When the (100) surface plane of AgPSe (Pnma) (outermost layer Se, subsurface Ag) is calculated with r²SCAN, the work function is 4.6 eV.
We ran r²SCAN+rVV10 with HSE06 band edges on a N_S center in CsPrS2 (R-3m) (growth conditions giving the lowest defect formation energy) (remark: further charges may be stable) and found that its defect formation energy E^f for a mid-gap Fermi level is 1.60 eV.
We ran r²SCAN on the (001) surface plane of Al2GeS (I-42d) (outermost layer half a plane of Al, subsurface GeS) and found that its surface formation energy is 1.0 J/m^2.
When a Va_Sc center in ZnSc2O4 spinel is calculated with r²SCAN with HSE06 band edges, the (−3/−2) triple acceptor level above the valence band is 1.95 eV and the (−3/−2) triple acceptor level below the conduction band is 2.93 eV.
When the (10-14) surface plane of LaZnSn (P6_3/mmc) (outermost layer Zn, subsurface Sn, Sn, Zn and 4 La) is calculated with r²SCAN, the work function is 3.7 eV.
When a self-localized electron in Ba2B4Se13 (P2_1/c) is calculated with r²SCAN, the self-trapping energy EST is 0.65 eV, the energy level below the conduction band minimum is 1.48 eV and the lattice distortion energy is 0.83 eV.
We ran r²SCAN+rVV10 with HSE06 band edges on a Br_Se center in bismuth diselenide (C2/m) (4i site at (0.35, 0, 0.39), under the growth conditions most favorable for the defect) and found that its defect formation energy E^f for a mid-gap Fermi level is 0.58 eV.
We ran r²SCAN with HSE06 band edges on a Eu_Hf center in cotunnite hafnium(IV) oxide and found that its 300 K emission peak width (FWHM) for capture of a VBM hole by the -2 charge state is 0.50 eV.
When a random solid solution of Gd0.25Sc1.75O3 (Ia-3) is calculated with HSE, the calculated energy band gap is 5.6 eV.
When CoW2Cl10 (Cc) is calculated with r²SCAN+U+rVV10, the net magnetic moment μ is 0.1 μB per atom.
We ran r²SCAN+rVV10 on the (102) surface plane of C7H6CuMo2N4O7 (P-1) (outermost layer O, subsurface O and OH) and found that its surface formation energy is 0.2 J/m^2.
We ran r²SCAN+rVV10 with HSE06 band edges on interstitial Se in CaGa2Se4 (I422) (in the growth that favours it most) and found that its defect formation energy E^f for a mid-gap Fermi level is 1.09 eV.
We ran r²SCAN on the (100) surface plane of rock-salt indium monoarsenide (outermost layer InAs, subsurface InAs) and found that its surface formation energy is 0.4 J/m^2. As measured, InAs (F-43m) has a surface energy of 0.43 J/m² (single crystal, (110) face, indentation).
When the (101) surface plane of La10S19 (P4_2/n) (outermost layer half a plane of S, subsurface LaS, from the bulk band edges) is calculated with r²SCAN, the valence band maximum below the vacuum level is 4.9 eV.
When Li_i-Mg_Ga in zinc-blende gallium monoarsenide (F-43m) is calculated with HSE, the net spin magnetic moment ms at defect charge 0 is 0 Bohr magnetons.
When the (100) surface plane of MgNb2S4 (Pnnm) (outermost layer 2 S, subsurface MgNb2) is calculated with r²SCAN, the calculated forbidden gap width at the crystal surface is 0.00 eV.